Formula	Symmetry	System	Method	Electronic density of states near the Fermi level (within about 0.2 eV) [states/eV per atom]	Average Fermi velocity [10⁵ m/s]	Elastic stiffness constant C11 [GPa]	Elastic stiffness constant C12 [GPa]	Elastic stiffness constant C13 [GPa]	Elastic stiffness constant C33 [GPa]
PdTi	P4/mmm	on the lattice of PdCd	DFT-PBEsol	1.540	3.235	80.44	90.01	118.4	142.8